First-principles data

At the MACE-MPA-0+D3(BJ) (machine-learned potential) level, titanium orthosilicate (space group No. 65) shows a ΔE$_f$ of -3.03 eV atom⁻¹.

At the WC level, a two-dimensional (2D) nanosheet of Al$_6$Te$_3$Se$_2$S (remark: doubtful: the cell and its end members may not have kept one structure) shows a mixing energy relative to isostructural Al$_2$TeSe and Al$_2$TeS sheets of -2.083 meV atom⁻¹.

According to SevenNet-l3i5 (machine-learned potential), the (100) surface of Sr2ZrTiO6 (space group I4/m) (5.6 Å film) has a surface formation energy of 0.80 J/m².

At the LDA level, a (11-20)-oriented surface of intermetallic AlCu (space group No. 166) (8.3 Å film) shows a theoretical E$_g$ of 0.00 eV. Experiment gives bulk AlCu (C2/m) a band gap of 0 eV (metallic, no gap).

According to r²SCAN, a (100)-oriented surface of Mo$_2$AsP (space group No. 31) (4.9 Å film) has a near-Fermi-level density of states (DOS, window half-width ≈ 0.2 eV) of 0.454 states/eV per atom.

According to GGA-PBEsol, a neutral As-site vacancy (next to 4 In) in In$_3$GaP$_2$As$_2$ (space group No. 38) (32-atom cell, from the pure elements) has an energy of formation of 1.95 eV.

According to LAK, Ta incorporated on the Sc sublattice in B2 ScAl (space group No. 221) (1 in 16) has a near-Fermi-level density of states (DOS, window half-width ≈ 0.4 eV) of 0.482 states/eV per atom.

At the PW91 level, Ta incorporated on the Ti sublattice (site 2 of 2) in hafnium titanium oxide (HfTi$_3$O$_8$) (space group No. 71) (1 in 9) (remark: doubtful) shows a total spin magnetic moment of the cell of 0.022 μB and a maximum atom-resolved spin moment of 0.004 μB.

At the r²SCAN level, the (11-20) surface of Cd2SSe (space group P3m1) (6.3 Å film) shows a theoretical E$_g$ of 2.28 eV.

According to HSE06@PBE, a (11-20)-oriented surface of alpha-germanium(II) telluride (8.3 Å film) has a theoretical minimum direct band gap of 1.038 eV.

At the GGA-PBE level, the (11-20) surface of Cd3S2Se (space group P3m1) (4.3 Å film) shows an ionization potential of 5.91 eV.

At the PBE+D3(BJ) level, S substituting for Se in SbSeI (space group Pnma) (1 in 8) shows a lattice constant a of 8.600 angstrom, a unit cell dimension b of 4.104 angstrom, a unit-cell edge length c of 10.39 angstrom, an average distance from the dopant site to its 3 nearest neighbors of 2.634 angstrom and a ΔV$_{atom}$/V$_{atom}$ of -0.714 %.